First-principles data

We ran PBEsol on HSE06 geometries on the Be<sub>Al</sub>–H<sub>i</sub> center in 2H-aluminum nitride (charge -1, spin 1/2, about Cs symmetry, nucleus: Al with 4 N at 1.87 to 1.90 Å, 4.0 Å from the atom with the most spin) (remark: this charge is never the stable one; the isotropic part lacks core polarization) and found that its isotropic ²⁷Al hyperfine coupling a is 27.1 MHz and its axial ²⁷Al hyperfine coupling b (A∥ = a + 2b) is 2.42 MHz.